Simulation summary

harmonic transition-state theory on rev-vdW-DF2 predicts that Rh(CH₂CHCH₂)₂* → Rh(CH₂CHCH₂)(CH₂CHCH)* + H* on Rh(100) (remark: this method missed its lab check on barriers) has a log10 of the forward rate constant in s⁻¹ at 200 °C of 9.6, a log10 of the forward rate constant in s⁻¹ at 300 °C of 10.3, a log10 of the forward rate constant in s⁻¹ at 400 °C of 10.7 and a log10 kb (s⁻¹ per site, unit coverages) at 300 °C of 7.1. harmonic transition-state theory on rev-vdW-DF2 gives the reaction HfH(NH)Cl* → HfHCl* + NH* on Hf/N-terminated HfN(100) (remark: this method missed its lab check on barriers) a log10 of the forward rate constant in s⁻¹ at 200 °C of -12.0, a log10 of the forward rate constant in s⁻¹ at 300 °C of -7.6, a log10 of the forward rate constant in s⁻¹ at 400 °C of -4.5 and a log10 kb (s⁻¹ per site, unit coverages) at 300 °C of 8.3. harmonic transition-state theory on r2SCAN+rVV10//rev-vdW-DF2 gives adsorbed AlH(CH₃)₂I splitting into adsorbed AlH(CH₃)I and CH₃ on θ-CuAl₂(101) (Al/Cu-terminated) (remark: the same calculation in rev-vdW-DF2 missed its lab check on barriers; a bond is so stretched that an adsorbate may be little more than its pieces; the surface itself rearranges; the barrier may be far too high, as the path may not begin at the reactant's lowest pose) a log10 of the forward rate constant in s⁻¹ at 200 °C of 1.5, a log10 of the forward rate constant in s⁻¹ at 300 °C of 3.3 and a log10 of the forward rate constant in s⁻¹ at 400 °C of 4.6. harmonic transition-state theory on r2SCAN+rVV10//rev-vdW-DF2 gives the reaction Ru(C6H6)(chd)* → Ru(C6H6)* + chd* on Ru(10-15) precovered with 5.9 CO per nm² (1.69 nm² cell, chd: 1,3-cyclohexadiene) (remark: the same calculation in rev-vdW-DF2 missed its lab check on clean surfaces' barriers; an adsorbate's ring lies on the surface, and has nearly left its metal; the barrier may be too high, as the path starts above the reactants' lowest state; DFT didn't follow the whole path; may be too fast, as any rise to the separated fragments isn't counted) a log10 of the forward rate constant in s⁻¹ at 200 °C of -3.9, a log10 of the forward rate constant in s⁻¹ at 300 °C of -0.9 and a log10 of the forward rate constant in s⁻¹ at 400 °C of 1.2. harmonic transition-state theory on optB88-vdW//rev-vdW-DF2 predicts that the reaction Mo(C6H6)2* + O* → Mo(C6H6)* + cyclo[CH(O)CHCHCHCHCH]* on Mo(110) precovered with 4.6 O per nm² (1.75 nm² cell) (remark: the same calculation in rev-vdW-DF2 missed its lab check on clean surfaces' barriers; the path may rise further; only an estimate, as no saddle converged; may be too fast, as any rise to the separated fragments isn't counted) has a log₁₀(k1/s⁻¹), forward step, per site with θ = 1 for each adsorbed reactant, T = 200 °C of -1.6, a log₁₀(k1/s⁻¹), forward step, per site with θ = 1 for each adsorbed reactant, T = 300 °C of 0.7 and a log₁₀(k1/s⁻¹), forward step, per site with θ = 1 for each adsorbed reactant, T = 400 °C of 2.4. harmonic transition-state theory on optB88-vdW//rev-vdW-DF2 gives the reaction Ti(N(CH3)2)Cl* → TiCl* + N(CH3)2* on Si/Ti-terminated C54-TiSi2(131) (axes a < b < c) (remark: the same calculation in rev-vdW-DF2 missed its lab check on barriers; the saddle has no imaginary mode on a rigid slab) a log10 of the forward rate constant in s⁻¹ at 200 °C of -1.5, a log10 of the forward rate constant in s⁻¹ at 300 °C of 1.0, a log10 of the forward rate constant in s⁻¹ at 400 °C of 2.8 and a log10 kb (s⁻¹ per site, unit coverages) at 300 °C of 9.4. harmonic transition-state theory on optB88-vdW//rev-vdW-DF2 predicts that the reaction Ru(C6H6)(chd)* → Ru(chd)* + C6H6* on Al-terminated RuAl(100) precovered with 6.2 CH3 per nm² (1.61 nm² cell, chd: 1,3-cyclohexadiene) (remark: the same calculation in rev-vdW-DF2 missed its lab check on clean surfaces' barriers; may be too fast, as any rise to the separated fragments isn't counted) has a log10 of the forward rate constant in s⁻¹ at 200 °C of -6.5, a log10 of the forward rate constant in s⁻¹ at 300 °C of -3.3, a log10 of the forward rate constant in s⁻¹ at 400 °C of -1.0 and a log10 γ (reaction probability per gas-phase collision with the surface, no blocking by the layer, 300 °C) of -12.7. harmonic transition-state theory on r2SCAN+rVV10//rev-vdW-DF2 predicts that the surface reaction AlI₃(a) → AlI₂(a) + I(a) on the Al termination of Al₃Ti(110) in the presence of 17.1 preadsorbed Al atoms per nm² (1.4 nm² of surface per periodic cell) (remark: the same calculation in rev-vdW-DF2 missed its lab check on clean surfaces' barriers; the surface itself rearranges; may be too fast, as any rise to the separated fragments isn't counted) has a log10 of the forward rate constant in s⁻¹ at 200 °C of 13.0, a log10 of the forward rate constant in s⁻¹ at 300 °C of 13.1 and a log10 of the forward rate constant in s⁻¹ at 400 °C of 13.0. harmonic transition-state theory on rev-vdW-DF2 gives the reaction CCH2CHCCCHCHC* → CCH2CHCC* + CHCHC* on Ir(100) (remark: this method missed its lab check on barriers) a log10 of the forward rate constant in s⁻¹ at 200 °C of -4.6, a log10 of the forward rate constant in s⁻¹ at 300 °C of -1.4, a log10 of the forward rate constant in s⁻¹ at 400 °C of 0.8 and a log10 kb (s⁻¹ per site, unit coverages) at 300 °C of 0.9. harmonic transition-state theory on r2SCAN+rVV10//rev-vdW-DF2 predicts that the reaction Mo(HBr)NBr3* → MoNBr3* + HBr* on Mo/N-terminated β-Mo2N(001) (remark: the same calculation in rev-vdW-DF2 missed its lab check on barriers; the program warned about an electronic state; no saddle was found on the path) has a log10 of the forward rate constant in s⁻¹ at 200 °C of 9.3, a log10 of the forward rate constant in s⁻¹ at 300 °C of 10.2, a log10 of the forward rate constant in s⁻¹ at 400 °C of 10.9 and a log10 kb (s⁻¹ per site, unit coverages) at 300 °C of 9.1. harmonic transition-state theory on rev-vdW-DF2 gives the reaction Si2H6* → 2 SiH3* on Co/Si-terminated CoSi(100) precovered with 1.3 iPr-amd per nm² (1.56 nm² cell, iPr-amd: N,N'-diisopropylacetamidinate) (remark: this method missed its lab check on clean surfaces' barriers; it may split as it lands; the barrier may be too high, as the path starts above the reactants' lowest state) a log10 of the forward rate constant in s⁻¹ at 200 °C of 0.3, a log10 of the forward rate constant in s⁻¹ at 300 °C of 2.5 and a log10 of the forward rate constant in s⁻¹ at 400 °C of 4.1. harmonic transition-state theory on optB88-vdW//rev-vdW-DF2 predicts that Al(acac)Cl₂* = AlCl₂* + acac* on NiAl(100) (Al-terminated) (acac: acetylacetonate) (remark: the same calculation in rev-vdW-DF2 missed its lab check on barriers; an adsorbate has partly split; DFT didn't follow the whole path) has a log10 of the forward rate constant in s⁻¹ at 200 °C of 4.2, a log10 of the forward rate constant in s⁻¹ at 300 °C of 5.8 and a log10 of the forward rate constant in s⁻¹ at 400 °C of 7.0. harmonic transition-state theory on RPBE//rev-vdW-DF2 gives the reaction Al(CH₃)₂Cl* → Al(CH₃)Cl* + CH₃* on Al/Rh-terminated RhAl(110) precovered with 3.0 CH₂CHCH₂ per nm² (1.01 nm² of surface per periodic cell) (remark: the barrier may be too high, as the path starts above the reactants' lowest state; may be too fast, as any rise to the separated fragments isn't counted) a log10 of the forward rate constant in s⁻¹ at 200 °C of 4.8, a log10 of the forward rate constant in s⁻¹ at 300 °C of 6.1, a log10 of the forward rate constant in s⁻¹ at 400 °C of 6.9 and a log10 γ (reaction probability per gas-phase collision with the surface, no blocking by the layer, 300 °C) of -13.4. harmonic transition-state theory on optB88-vdW//rev-vdW-DF2 predicts that the reaction H2* + O* → OH* + H* on Si-terminated Mo5Si3(110) (remark: the same calculation in rev-vdW-DF2 missed its lab check on barriers; DFT didn't follow the whole path) has a log₁₀(k1/s⁻¹), forward step, per site with θ = 1 for each adsorbed reactant, T = 200 °C of -0.8, a log₁₀(k1/s⁻¹), forward step, per site with θ = 1 for each adsorbed reactant, T = 300 °C of 0.9, a log₁₀(k1/s⁻¹), forward step, per site with θ = 1 for each adsorbed reactant, T = 400 °C of 2.1 and a log10 kb (s⁻¹ per site, unit coverages) at 300 °C of 3.1. harmonic transition-state theory on r2SCAN+rVV10//rev-vdW-DF2 gives dissociation of adsorbed Si(CH₃)₂(CHCH₂) into adsorbed Si(CH₃)(CHCH₂) and CH₃ on Al/Cu-terminated η2-CuAl(001) (axis setting b < c < a) (remark: the same calculation in rev-vdW-DF2 missed its lab check on barriers; the saddle has no imaginary mode on a rigid slab; the surface itself rearranges) a log10 of the forward rate constant in s⁻¹ at 200 °C of -0.2, a log10 of the forward rate constant in s⁻¹ at 300 °C of 2.1, a log10 of the forward rate constant in s⁻¹ at 400 °C of 3.8 and a log10 kb (s⁻¹ per site, unit coverages) at 300 °C of 3.5. harmonic transition-state theory on optB88-vdW//rev-vdW-DF2 gives SiFI* → SiF* + I* on Si-terminated ZrSi₂(021) (c < a < b) (remark: the same calculation in rev-vdW-DF2 missed its lab check on barriers) a log10 of the forward rate constant in s⁻¹ at 200 °C of 10.0, a log10 of the forward rate constant in s⁻¹ at 300 °C of 10.5, a log10 of the forward rate constant in s⁻¹ at 400 °C of 10.8 and a log10 kb (s⁻¹ per site, unit coverages) at 300 °C of 3.0.